DFT results

cadmium telluride (space group P6_3/mmc) was studied in DFT-r2SCAN (remark: doubtful: it includes the strain energy of another functional's geometry), where its relative energy vs. the sphalerite-type polymorph equals 195.9 meV per atom.
Within DFT (LDA), ZnSn2CuO4 (space group P4mm) (pressure: 2 GPa) is found to have a density of states within about 0.2 eV of the Fermi energy of 0.223 states/eV per atom.
ScGaO3 (space group R3c) (lattice parameters set to GaAlO3 values) was studied in mBJ, where its electron effective mass m* equals 2.57 m_0.
Li3TaSe2Te2 (space group F-43m) was studied in DFT-PBEsol (remark: doubtful), where its hole effective mass m_h* harmonically averaged over directions equals 1.280 m_0.